Simulation summary

chalcopyrite CuFeS₂
functional: PBEsol+DMFT
remark: not the ground state
computed energy band gap: 0.00 eV
experiment: band gap = 0.53 eV (chalcopyrite)